r2SCAN+U gives Na₄Fe₂O₅ (P2₁/c, #14) a mean Bader atomic volume of sodium of 9.0 Å3, a mean Bader atomic volume of iron of 10.1 Å3 and a mean Bader atomic volume of oxygen of 18.2 Å3.
DFT-r2SCAN gives Cd₃TeO₆ (tricadmium tellurate) (R3̄, #148) a mean Bader atomic volume of cadmium of 15.1 Å3, a mean Bader atomic volume of tellurium of 8.6 Å3 and a mean Bader atomic volume of oxygen of 13.6 Å3.
r2SCAN+rVV10 predicts that C₁₁H₄Cl₂F₃N₅O₃S₄ (P1̄, #2) has a mean Bader atomic volume of carbon of 7.6 Å3, a mean Bader atomic volume of hydrogen of 5.7 Å3, a mean Bader atomic volume of oxygen of 17.7 Å3, a mean Bader atomic volume of nitrogen of 14.4 Å3, a mean Bader atomic volume of sulfur of 17.9 Å3 and a mean Bader atomic volume of chlorine of 27.3 Å3.
r2SCAN+U predicts that CdPu₄O₁₂ (C2/m, #12) has a mean Bader atomic volume of cadmium of 15.1 Å3, a mean Bader atomic volume of plutonium of 15.3 Å3 and a mean Bader atomic volume of oxygen of 16.0 Å3.
DFT-r2SCAN predicts that La9In2Al (P4/mmm) has a mean Bader atomic volume of lanthanum of 29.8 Å3, a mean Bader atomic volume of indium of 40.7 Å3 and a mean Bader atomic volume of aluminum of 37.0 Å3.
r2SCAN+rVV10 predicts that RbLi₂AsI₆ (R3̄, #148) has a mean Bader atomic volume of rubidium of 30.1 Å3, a mean Bader atomic volume of lithium of 4.1 Å3, a mean Bader atomic volume of arsenic of 18.2 Å3 and a mean Bader atomic volume of iodine of 49.1 Å3.
r2SCAN+rVV10 gives C₁₄H₉Cl₂N₃O₃S (P1̄, #2) a mean Bader atomic volume of carbon of 9.7 Å3, a mean Bader atomic volume of hydrogen of 5.2 Å3, a mean Bader atomic volume of oxygen of 16.5 Å3, a mean Bader atomic volume of nitrogen of 11.4 Å3, a mean Bader atomic volume of sulfur of 29.4 Å3 and a mean Bader atomic volume of chlorine of 29.4 Å3.
DFT-r2SCAN gives Tb₂AuAl₆Si₄ (R3̄m, #166) a mean Bader atomic volume of terbium of 18.1 Å3, a mean Bader atomic volume of gold of 38.6 Å3, a mean Bader atomic volume of aluminum of 7.9 Å3 and a mean Bader atomic volume of silicon of 33.3 Å3.